{"compound": "(010)-oriented MnBiSe2Br surface", "space_group": "Pnma, #62", "system": "d_slab = 8.0 Å", "method": "DFT-PBEsol", "remark": "not the ground state", "specific surface energy [J m-2]": 0.36}
{"compound": "(10-10)-oriented La6AuAg2 surface", "space_group": "P-3m1, #164", "system": "d_slab = 9.4 Å", "method": "DFT-PBEsol", "specific surface energy [J m-2]": 0.89}